First-principles data

As₂Mo₄S₁₁ (space group #143) by HSE06 -> calculated lowest direct bandgap 2.19 eV
Ba2AuBi (space group I4/mmm) by r2SCAN+rVV10 -> volume 36 A^3/atom
Eu₃NbO₆ (space group #14) by r2SCAN -> volume 14 A^3/atom
BeNi₂Si (space group #74) by r2SCAN -> magnetization M 0.0 Bohr magnetons per atom
H₇K₂V (space group #156), NSP calculation by r2SCAN -> ρ 1.51 g/cm3, cohesive energy 2.31 eV/atom
zinc fluorozirconate (ZnZrF₆) (space group #225) by PBE -> shear modulus 29 GPa, Young's modulus E 78 GPa
BiLuO₈SiW (space group #82) by a learned potential, on a structure that the potential relaxed and DFT didn't -> volume of the MLFF-optimized structure without DFT optimization 11.67 A^3/atom, MLIP formation energy (MLIP-relaxed structure, no DFT relaxation) -2.639 eV/atom, MLP-predicted formation energy with respect to competing phases for a structure relaxed by the MLP only, without DFT 65 meV atom⁻¹
CoFe₂Sc (space group #166) by r2SCAN -> magnetization M 1.5 Bohr magnetons per atom
Cr₂Si₂Y (space group #139) by r2SCAN -> volume 17 A^3/atom
HNbSe₂ (space group #194) by optB88-vdW -> ρ 6.05 g/cm3
LuMn₄Sc₃Si₄ (space group #6) by r2SCAN -> ΔHf -0.7 eV/atom
LaMo2Al4 (space group I4/mmm) by r2SCAN -> magnetization M 0.0 Bohr magnetons per atom
SrCdHf2O6 (space group Pmn21) by r2SCAN -> ΔHf -3.2 eV/atom
CaLa2ZrO6 (space group P21/c) by r2SCAN -> calculated lowest direct bandgap 4.84 eV
Bi₅Fe₂KO₁₂ (space group #1) by a learned potential, on a structure that the potential relaxed and DFT didn't -> volume of the MLFF-optimized structure without DFT optimization 13.92 A^3/atom, MLIP formation energy (MLIP-relaxed structure, no DFT relaxation) -1.258 eV/atom, MLP-predicted formation energy with respect to competing phases for a structure relaxed by the MLP only, without DFT 87 meV atom⁻¹
NaRh2H7 (space group Cmmm) by r2SCAN -> Bader charge on H -0.20 e